DFT results

[hybrid DFT (HSE06)] ordered KBr0.5Cl0.5 (P4/mmm): calculated bandgap energy = 5.90 eV
[r²SCAN+rVV10] orthorhombic silicon disulfide, (100) in-plane biaxial strain of -2.4%: calculated bandgap energy = 2.93 eV
[DFT (r2SCAN)] LiPtIn2 (Fm-3m): calculated bandgap energy = 0.00 eV
[HSE06@PBE] ordered Cs0.75Li0.25F (Pm-3m): calculated bandgap energy = 6.19 eV
[TPSS] AlBP2 (R3m): calculated bandgap energy = 0.53 eV
[DFT (LDA)] Sc4AsP3 (Pm-3m): calculated bandgap energy = 0.00 eV
[DFT (r2SCAN)] CdSnS2 (P3m1), constrained to the CdZnS2 lattice: calculated bandgap energy = 0.00 eV
[GW (G₀W₀@PBEsol)] InAlO3 (R3m), (0001) in-plane biaxial strain of -1.5%: calculated bandgap energy = 4.27 eV